formula  system  functional  remark  ⁶⁷Zn quadrupole coupling constant (C_Q) [MHz]
a-InGaZnO4 (cooling rate 3 K/ps)  Zn atom (bonded to 4 O at 1.92 to 2.06 Å), defect-free, quenched sample 2  HSE06 on r²SCAN geometries  such values missed their lab check; a learned potential made the glass  -21.4